Simulation summary

Compound  Symmetry  Functional  Maximum local moment m_max [μB]  Saturation magnetic polarisation Js [T]  Unsigned degree of spin polarisation at EF [%]  Lowest energy among non-FM spin configurations, referenced to FM [meV per magnetic atom]
Mn5Co3 intermetallic  Im-3m  r2SCAN  3.30  1.67  43  -183